With harmonic transition-state theory on rev-vdW-DF2, we obtain for CoH(PF3)4* → CoH(PF3)3* + PF3* on Cl-precovered, Si-terminated CoSi2(111) (5.4 Cl/nm²) (1.49 nm² cell) (remark: this method missed its lab check on clean surfaces' barriers; the barrier may be too high, as the path starts above the reactants' lowest state; only an estimate, as no saddle converged; may be too fast, as any rise to the separated fragments isn't counted) a log10(k_f/s⁻¹) at 200 °C of -8.4, a log10(k_f/s⁻¹) at 300 °C of -4.7, a log10(k_f/s⁻¹) at 400 °C of -2.0 and a log10 of the reactive sticking coefficient at 300 °C, neglecting site blocking by the layer of -16.2.
Calculations on the reaction Ir(EtCp)(cod)* → Ir(cyclo[CCH2CH2CHCHCH2CH2CH])(EtCp)* + H* on Ir(211) precovered with 7.7 NH per nm² (1.82 nm² cell, cod: 1,5-cyclooctadiene) with harmonic transition-state theory on rev-vdW-DF2 (remark: this method missed its lab check on clean surfaces' barriers; an adsorbed state may be short-lived; may be too fast, as any rise to the separated fragments isn't counted) yield a log10(k_f/s⁻¹) at 200 °C of 3.9, a log10(k_f/s⁻¹) at 300 °C of 5.5 and a log10(k_f/s⁻¹) at 400 °C of 6.6.
With harmonic transition-state theory on rev-vdW-DF2, we obtain for the elementary step cyclo[C(CH2CH2)CHCHCHCH]* → cyclo[C(CHCH2)CHCHCHCH]* + H* on the Al/Ru-terminated RuAl(110) surface (remark: this method missed its lab check on barriers) a log10(k_f/s⁻¹) at 200 °C of 11.5, a log10(k_f/s⁻¹) at 300 °C of 11.8, a log10(k_f/s⁻¹) at 400 °C of 11.9 and a log10 of the reverse reaction rate per site in s⁻¹ at unit coverages and 300 °C of 4.9.
Calculations on BH2Cl(ads) → BHCl(ads) + H(ads) on the Mo(111) surface with harmonic transition-state theory on r²SCAN+rVV10//rev-vdW-DF2 (remark: the same calculation in rev-vdW-DF2 missed its lab check on barriers; the barrier may be far too high, as the path may not begin at the reactant's lowest pose; a reactant or product has no intact minimum) yield a log10(k_f/s⁻¹) at 200 °C of 10.3.
With harmonic transition-state theory on optB88-vdW//rev-vdW-DF2, we obtain for the reaction CH3CHCHC(CH3)O* → CH3CCHC(CH3)O* + H* on Al/Cu-terminated η2-CuAl(001) (axes b < c < a) (remark: the same calculation in rev-vdW-DF2 missed its lab check on barriers) a log10(k_f/s⁻¹) at 200 °C of 0.0, a log10(k_f/s⁻¹) at 300 °C of 2.4, a log10(k_f/s⁻¹) at 400 °C of 4.1, a log10 of the reverse reaction rate per site in s⁻¹ at unit coverages and 300 °C of 8.7 and a log₁₀ of the surface reaction probability per collision from the gas phase at 300 °C of 0.0.
Calculations on CH3CH2OH* → CH3CH2O* + H* on acac-precovered Ru(0001) (2.5 acac/nm²) (1.59 nm² cell, acac: acetylacetonate) with harmonic transition-state theory on optB88-vdW//rev-vdW-DF2 (remark: the same calculation in rev-vdW-DF2 missed its lab check on clean surfaces' barriers; the barrier may be too high, as the path starts above the reactants' lowest state) yield a log10(k_f/s⁻¹) at 200 °C of 5.1, a log10(k_f/s⁻¹) at 300 °C of 6.6 and a log10(k_f/s⁻¹) at 400 °C of 7.7.
Calculations on AlH(CH3)2* → AlH(CH3)* + CH3* on I-precovered, Al-terminated Al3Ti(110) (6.4 I/nm²) (1.4 nm² cell) with harmonic transition-state theory on RPBE//rev-vdW-DF2 (remark: the surface itself rearranges; the layer rearranges into a lower form than its reference; an adsorbed state may be short-lived; the layer has a lower arrangement that the search missed; counts from the reactant's rearranged layer) yield a log10(k_f/s⁻¹) at 200 °C of 4.0, a log10(k_f/s⁻¹) at 300 °C of 5.4 and a log10(k_f/s⁻¹) at 400 °C of 6.4.
Calculations on WCl6* + H* -> WCl5* + HCl* on W (110) with harmonic transition-state theory on r²SCAN+rVV10//rev-vdW-DF2 (remark: the same calculation in rev-vdW-DF2 missed its lab check on barriers; only an estimate, as no saddle converged; further bonds break past the saddle) yield a log10 of the forward rate constant in site⁻¹ s⁻¹ at 200 °C and unit coverages of 8.5, a log10 of the forward rate constant in site⁻¹ s⁻¹ at 300 °C and unit coverages of 9.2, a log10 of the forward rate constant in site⁻¹ s⁻¹ at 400 °C and unit coverages of 9.8 and a log10 of the reverse reaction rate per site in s⁻¹ at unit coverages and 300 °C of -4.4.
With harmonic transition-state theory on r²SCAN+rVV10//rev-vdW-DF2, we obtain for the reaction CH3OH* → CH2OH* + H* on Rh(211) precovered with 9.4 CO per nm² (1.07 nm² cell) (remark: the same calculation in rev-vdW-DF2 missed its lab check on clean surfaces' barriers; the barrier may be far too high, as the path may not begin at the reactant's lowest pose; the slab's lower magnetic state isn't used) a log10(k_f/s⁻¹) at 200 °C of 4.1, a log10(k_f/s⁻¹) at 300 °C of 5.7, a log10(k_f/s⁻¹) at 400 °C of 6.8 and a log10 of the reverse reaction rate per site in s⁻¹ at unit coverages and 300 °C of 10.8.
Calculations on Al–N(CH3)2 bond cleavage in Al(N(CH3)2)F2* to AlF2* + N(CH3)2* on the Al-terminated (110) surface of D023-ZrAl3 with harmonic transition-state theory on r²SCAN+rVV10//rev-vdW-DF2 (remark: the same calculation in rev-vdW-DF2 missed its lab check on barriers) yield a log10(k_f/s⁻¹) at 200 °C of 3.7, a log10(k_f/s⁻¹) at 300 °C of 5.4, a log10(k_f/s⁻¹) at 400 °C of 6.7, a log10 of the reverse reaction rate per site in s⁻¹ at unit coverages and 300 °C of 6.1 and a log₁₀ of the surface reaction probability per collision from the gas phase at 300 °C of 0.0.
Calculations on the TiSi2(131) surface step SiCl3I(ad) → SiCl2I(ad) + Cl(ad) (Strukturbericht C54, Si/Ti-terminated, cell edges a < b < c) with harmonic transition-state theory on optB88-vdW//rev-vdW-DF2 (remark: the same calculation in rev-vdW-DF2 missed its lab check on barriers; an adsorbate has partly split; it probably has a faster way to split; further bonds break past the saddle) yield a log10(k_f/s⁻¹) at 200 °C of 10.6, a log10(k_f/s⁻¹) at 300 °C of 11.0 and a log10(k_f/s⁻¹) at 400 °C of 11.2.
With harmonic transition-state theory on optB88-vdW//rev-vdW-DF2, we obtain for the elementary step CCCHC(CF2)O* → CCCHC(CF)O* + F* on the Al/Cu-terminated θ-CuAl2(101) surface (remark: the same calculation in rev-vdW-DF2 missed its lab check on barriers) a log10(k_f/s⁻¹) at 200 °C of 7.8, a log10(k_f/s⁻¹) at 300 °C of 8.6, a log10(k_f/s⁻¹) at 400 °C of 9.1 and a log10 of the reverse reaction rate per site in s⁻¹ at unit coverages and 300 °C of -6.5.
With harmonic transition-state theory on rev-vdW-DF2, we obtain for the reaction Hf(cyclo[CCHCHCHCH])Cp(NH)Cl* → Hf(cyclo[CCHCHCHCH])CpCl* + NH* on Hf/N-terminated HfN(100) (remark: this method missed its lab check on barriers) a log10(k_f/s⁻¹) at 200 °C of -3.8, a log10(k_f/s⁻¹) at 300 °C of -0.9, a log10(k_f/s⁻¹) at 400 °C of 1.2 and a log10 of the reverse reaction rate per site in s⁻¹ at unit coverages and 300 °C of 8.3.
With harmonic transition-state theory on rev-vdW-DF2, we obtain for the reaction Al(CH3)* → Al* + CH3* on Al/Rh-terminated RhAl(110) precovered with 5.9 P per nm² (1.01 nm² cell) (remark: this method missed its lab check on clean surfaces' barriers; the surface itself rearranges; the barrier may be too low, as DFT didn't follow the whole path) a log10(k_f/s⁻¹) at 200 °C of -2.5, a log10(k_f/s⁻¹) at 300 °C of 0.1, a log10(k_f/s⁻¹) at 400 °C of 1.9 and a log10 of the reverse reaction rate per site in s⁻¹ at unit coverages and 300 °C of 2.1.
Calculations on SiH3N(CH3)2* → SiH2N(CH3)2* + H* on NiSi(111) (Ni/Si-terminated) with 0.6 nm⁻² of preadsorbed 1,4-diisopropyl-1,4-diazabutadiene (1.54 nm² cell, iPr-dad: 1,4-diisopropyl-1,4-diazabutadiene) with harmonic transition-state theory on r²SCAN+rVV10//rev-vdW-DF2 (remark: the same calculation in rev-vdW-DF2 missed its lab check on clean surfaces' barriers; an adsorbed state may be short-lived; may be too fast, as any rise to the separated fragments isn't counted) yield a log10(k_f/s⁻¹) at 200 °C of 12.7, a log10(k_f/s⁻¹) at 300 °C of 12.8 and a log10(k_f/s⁻¹) at 400 °C of 12.9.
Calculations on adsorbed NiCl2 + adsorbed H → adsorbed NiCl + adsorbed HCl on Al-terminated Ni2Al3(10-11) with harmonic transition-state theory on r²SCAN+rVV10//rev-vdW-DF2 (remark: the same calculation in rev-vdW-DF2 missed its lab check on barriers; the saddle is only one stage's, and another may be higher; DFT didn't follow the whole path) yield a log10 of the forward rate constant in site⁻¹ s⁻¹ at 200 °C and unit coverages of -11.0, a log10 of the forward rate constant in site⁻¹ s⁻¹ at 300 °C and unit coverages of -6.7, a log10 of the forward rate constant in site⁻¹ s⁻¹ at 400 °C and unit coverages of -3.6 and a log10 of the reverse reaction rate per site in s⁻¹ at unit coverages and 300 °C of 11.6.
With harmonic transition-state theory on optB88-vdW//rev-vdW-DF2, we obtain for *Mo(NH)I → *MoI + *NH on β-Mo2N(001) (Mo/N-terminated) (remark: the same calculation in rev-vdW-DF2 missed its lab check on barriers; the program warned about an electronic state; a lower path, on which other bonds change too, may exist) a log10(k_f/s⁻¹) at 200 °C of -0.9, a log10(k_f/s⁻¹) at 300 °C of 1.5 and a log10(k_f/s⁻¹) at 400 °C of 3.1.
Calculations on the reaction MoO2Br2* + H* → MoO2Br* + HBr* on Mo/Si-terminated tetragonal MoSi2(110) with harmonic transition-state theory on optB88-vdW//rev-vdW-DF2 (remark: the same calculation in rev-vdW-DF2 missed its lab check on barriers; the saddle is mainly another motion than the bond's breaking) yield a log10 of the forward rate constant in site⁻¹ s⁻¹ at 200 °C and unit coverages of -2.2, a log10 of the forward rate constant in site⁻¹ s⁻¹ at 300 °C and unit coverages of 0.7, a log10 of the forward rate constant in site⁻¹ s⁻¹ at 400 °C and unit coverages of 2.8 and a log10 of the reverse reaction rate per site in s⁻¹ at unit coverages and 300 °C of 11.7.